Simulation summary

Task: estimate the HSE06 result for tetragonal W-Mn-Pd compound W2MnPd9 (P4/mmm, no. 123).
Answer: density of states within about 0.4 eV of the Fermi level 0.355 states/eV per atom, spin polarisation near the Fermi level 69.77 % and largest spin moment on one atom 4.542 μB